First-principles data

At the ωB97M-V/SMD//B3LYP-D4 with 12 explicit outer waters level, aqueous [MnCl4(H2O)2]⁻ (octahedral, quintet) shows a total intrinsic atomic orbital charge on the outer waters of -0.09 e.

At the ωB97M-V/SMD//B3LYP-D4 with 12 explicit outer waters level, the aqueous [Cr(H3SiO4)(H2O)5]²⁺ ion (octahedral, quartet, ligand bound by 1 O, protonated at O ×3; ligand, in any protonation state: silicate) shows a total intrinsic atomic orbital charge on the outer waters of 0.76 e.